DFT results

PBE0-D3(BJ)//ωB97X-D3(BJ) predicts that the gas-phase dissociative electron attachment e⁻ + SiMe(NEt2) → SiMe + NEt2⁻ (remark: not checked against measurements) has a thermodynamic threshold energy at 0 K of 3.24 eV.
PBE0-D3(BJ)//ωB97X-D3(BJ) gives the gas-phase ion-pair formation e⁻ + AlCl(NCO) → AlCl⁺ + NCO⁻ + e⁻ (remark: not checked against measurements) a thermodynamic threshold energy at 0 K of 8.97 eV.
CCSD(T)//ωB97X-D3(BJ) gives the gas-phase dissociative electron attachment e⁻ + NHMe → CH3 + NH⁻ (parent molecule: methylaminyl radical) (remark: not checked against measurements) a thermodynamic threshold energy at 0 K of 2.94 eV.
B2GP-PLYP-D3(BJ)//ωB97X-D3(BJ) gives the gas-phase DEA pathway of TeO(OH) with TeO⁻ as the ionic fragment and OH as the neutral fragment (remark: not checked against measurements) a thermodynamic threshold energy at 0 K of 1.12 eV.